First-principles data

Compound & Symmetry & System & Method & Calculated band gap [eV] \\
\hline
CrTaN2 & P4/mmm & spins ferromagnetic & DFT (PBE) & 0.0 \\